Simulation summary

RPBE on rescaled r2SCAN geometries run on RhSi (space group Pnma), I in an interstitial position, kick-out configuration with I on the Si site, in equilibrium with 1 bar HI and 1 bar H2, provided no compound precipitates (remark: not checked against measurements; the lowest interstitial has a host atom off its site, which may take a high barrier to reach; the small cell strains the interstitial, raising its energy) finished: log10 of the solubility in I atoms per host atom (100 °C) = -88.1, log10 of the solubility in I atoms per host atom (400 °C) = -51.2, log10 of the solubility in I atoms per host atom (800 °C) = -34.0